Calculated properties

Formula & Symmetry & System & Method & Remark & Result \\
\hline
cubic double perovskite Cs$_{2}$KInCl$_{6}$ & - & Hg$_{In}$, 1-in-4 replacement & rMS-RPBEl & - & total magnetic moment per cell 0.999 Bohr magnetons; largest atomic spin magnetic moment 0.146 Bohr magnetons \\
wolframite-type scandium tantalate & - & Ag$_{Sc}$, Ag doping level: 25% & PBEsol+SOC & - & total magnetic moment per cell 1.984 Bohr magnetons; largest atomic spin magnetic moment 0.721 Bohr magnetons; maximum absolute site-resolved orbital moment m$_{orb}$ 0.115 Bohr magnetons \\
Ni$_{2}$Mo$_{3}$O$_{8}$ & P6$_{3}$mc, #186 & neutral V$_{O}$ (next to 3 Mo), supercell of 26 atoms & r²SCAN+rVV10 & - & total magnetic moment per cell 8 Bohr magnetons; largest atomic spin magnetic moment 1.663 Bohr magnetons \\
hexagonal lanthanum(III) oxide & P-3m1, #164 & Si$_{O}$ (6-fold site), Si doping level: 5.56% & PBEsol+SOC & - & total magnetic moment per cell 1.995 Bohr magnetons; largest atomic spin magnetic moment 0.449 Bohr magnetons; maximum absolute site-resolved orbital moment m$_{orb}$ 0.019 Bohr magnetons \\
Cd$_{3}$HgZn$_{3}$Te$_{7}$ & R3m, #160 & vanadium dopant on a Zn site (site 1 of 3), 1-in-9 replacement & DFT (r2SCAN) & - & total magnetic moment per cell 3 Bohr magnetons; largest atomic spin magnetic moment 2.667 Bohr magnetons \\
La$_{2}$Cu$_{3}$MnGe$_{4}$ & C222, #21 & In$_{Ge}$ (site 1 of 3), 1-in-12 replacement & DFT (r2SCAN) & doubtful & total magnetic moment per cell 12.5 Bohr magnetons \\
orthorhombic magnesium germanium nitride & - & In$_{Ge}$, 1-in-8 replacement & rev-vdW-DF2 & - & total magnetic moment per cell 0.925 Bohr magnetons; largest atomic spin magnetic moment 0.140 Bohr magnetons \\
In2MnZr2S6 & C2/m & Cd substituting for In, 1 in 6 & DFT (PBEsol) & not the ground state & total magnetic moment per cell 14.07 Bohr magnetons; largest atomic spin magnetic moment 4.072 Bohr magnetons \\
MgCu2SiSe4 & Pmn21 & W substituting for Si, 1 in 4 & r²SCAN+D3(BJ) & - & total magnetic moment per cell 2 Bohr magnetons; largest atomic spin magnetic moment 1.243 Bohr magnetons \\
Cd$_{2}$Zn$_{3}$S$_{5}$ & Cm, #8 & Sb$_{S}$ (next to 4 Zn), 1-in-15 replacement & DFT (r2SCAN) & doubtful & total magnetic moment per cell 0.333 Bohr magnetons; largest atomic spin magnetic moment 0.076 Bohr magnetons \\
BaMgLa$_{2}$O$_{5}$ & Immm, #71 & neutral V$_{Ba}$, supercell of 45 atoms & PBEsol+D3(BJ) & - & total magnetic moment per cell 2 Bohr magnetons; largest atomic spin magnetic moment 0.112 Bohr magnetons \\
NbIr & Pmma, #51 & Fe$_{Nb}$ (site 2 of 2), 1-in-12 replacement & r²SCAN+rVV10 & doubtful & total magnetic moment per cell 2.062 Bohr magnetons \\
4H-silicon carbide & - & Nb$_{Si}$ (site 1 of 2), 1-in-16 replacement & r²SCAN+rVV10 & - & total magnetic moment per cell 1 Bohr magnetons; largest atomic spin magnetic moment 0.437 Bohr magnetons \\
Gd2Nb2PO7 & P1 & far pair & DFT (PBEsol) & - & total magnetic moment per cell 28 Bohr magnetons; largest atomic spin magnetic moment 6.870 Bohr magnetons; defect–defect interaction energy (negative if attractive) -1.900 eV \\
MoVSe$_{4}$ & Pmma, #51 & neutral v$_{Se}$ (next to 1 Mo and 2 V), supercell of 24 atoms & DFT (LDA) & doubtful & total magnetic moment per cell 0.006 Bohr magnetons \\
rubidium iodate & Pmn2$_{1}$, #31 & F$_{O}$ (2-fold site), 1-in-24 replacement & PBEsol+D3 & - & total magnetic moment per cell 1 Bohr magnetons; largest atomic spin magnetic moment 0.420 Bohr magnetons \\
Ga6PAs5 & P31m & neutral Ga vacancy (site 3 of 3), 36-atom cell & r²SCAN+D3(BJ) & doubtful & total magnetic moment per cell 0.250 Bohr magnetons; largest atomic spin magnetic moment 0.051 Bohr magnetons \\
Zr2PdS4 & I41/amd & B substituting for S, 1 in 16 & DFT (r2SCAN) & doubtful: the moment doesn't fit the electron count, so bands are partly filled on this k-mesh & total magnetic moment per cell 1.121 Bohr magnetons; largest atomic spin magnetic moment 0.160 Bohr magnetons \\
monoclinic hafnium dioxide & P2$_{1}$/c, #14 & Y$_{Hf}$, Y doping level: 12.5% & DFT (r2SCAN) & - & total magnetic moment per cell 1 Bohr magnetons; largest atomic spin magnetic moment 0.144 Bohr magnetons \\
LuAP & Imma, #74 & neutral Li$_{i}$, supercell of 40 atoms & HLE17 & - & total magnetic moment per cell 1 Bohr magnetons; largest atomic spin magnetic moment 0.563 Bohr magnetons \\
NaLiTe & P-62m & Bi substituting for Te (next to 6 Li and 3 Na), 1 in 9 & BLYP & doubtful & total magnetic moment per cell 0.407 Bohr magnetons; largest atomic spin magnetic moment 0.208 Bohr magnetons \\
Co3CdN & Pm-3m & O substituting for N, 1 in 7 & DFT (r2SCAN) & doubtful: the cells may differ in a second way, such as a distortion that only some of them made, so their differences needn't come from the stated change & total magnetic moment per cell 27.93 Bohr magnetons; largest atomic spin magnetic moment 1.369 Bohr magnetons \\
Ti$_{3}$VTe$_{6}$ & R-3, #148 & Zr$_{Ti}$ (6-fold site), 1-in-12 replacement & hybrid DFT (HSE06) & doubtful & total magnetic moment per cell 4.005 Bohr magnetons; largest atomic spin magnetic moment 2.393 Bohr magnetons \\
monoclinic indium tantalate & - & Ca$_{In}$, 1-in-4 replacement & DFT (PBEsol) & - & total magnetic moment per cell 0.999 Bohr magnetons; largest atomic spin magnetic moment 0.102 Bohr magnetons \\